First-principles data

O6Ru3Sr (C2/m, no. 12) by r²SCAN → computed band-gap energy 0.0 eV
Ho2O7Ti2 pyrochlore by HSE (remark: 4f levels left out) → computed band-gap energy 4.5 eV
Ni5Be6 (Immm) by r²SCAN → computed band-gap energy 0.0 eV
CuMgNi (Imma, no. 74) by r²SCAN → computed band-gap energy 0.0 eV